Calculated properties

| compound | functional | remark | shortest distance to an Al atom at the transition state of the lowest-barrier hop [Å] | h_TS of the easiest hop (zero at the clean surface's outermost atom) [Å] | absolute Hirshfeld spin moment of the adatom at the saddle point of the easiest hop [μB] |
|---|---|---|---|---|---|
| a single Al adatom on Al(111) with Pd in a quarter of its top layer | r2SCAN+rVV10 | the added element's arrangement is assumed | 2.58 | 2.04 | 0.00 |